## Ca2WTeO8 (space group No. 13)
r2SCAN results
formation energy per atom: -2.40 eV atom⁻¹

## MgAlBO4 (space group P1)
r2SCAN results
formation energy per atom: -2.99 eV atom⁻¹

## YTi7N8 (space group Fm-3m)
r2SCAN results
formation energy per atom: -1.85 eV atom⁻¹

## Ta2Co5Ni (space group No. 38)
r2SCAN results
formation energy per atom: -0.14 eV atom⁻¹